| compound | space group | system | method | remark | energy of formation [eV] |
|---|---|---|---|---|---|
| hexagonal Ta2CN | #187 | neutral B interstitial (B_i), 32-atom cell, μ_i = μ_i(pure element) | HSE06 | doubtful: it includes the strain energy of another functional's geometry | -2.28 |
| triclinic ZnMnSiO5 | #2 | neutral Mn on the Zn site (Mn_Zn), 32-atom cell, μ_i = μ_i(pure element) | PBEsol | not the ground state | 0.20 |
| triclinic In3Al3P4Sb2 | #1 | neutral In on the Sb site (In_Sb) (next to 1 Al and 3 In), 24-atom cell, μ_i = μ_i(pure element) | rev-vdW-DF2 | doubtful: it includes the strain energy of another functional's geometry | 1.38 |
| Ta3S2 | I4/mmm | neutral O interstitial, 25-atom cell, from the pure elements | LDA | doubtful: it includes the strain energy of another functional's geometry | -2.56 |
| Al2PAs | P1 | neutral H interstitial, 32-atom cell, from the pure elements | MACE-MPA-0 (machine-learned potential) | - | 1.06 |
| rhombohedral Zr6NO | #148 | neutral N vacancy defect (Vac_N), 32-atom cell, μ_i = μ_i(pure element) | r2SCAN+rVV10 | - | 4.26 |
| triclinic Ga4Al2PAs5 | #1 | neutral As on the Al site (As_Al) (site 1 of 2), 24-atom cell, μ_i = μ_i(pure element) | r2SCAN+rVV10 | doubtful: it includes the strain energy of another functional's geometry | 2.80 |
| SrScAgSeTe2 | Cmcm | neutral O interstitial, 36-atom cell, from the pure elements | r2SCAN | - | -1.80 |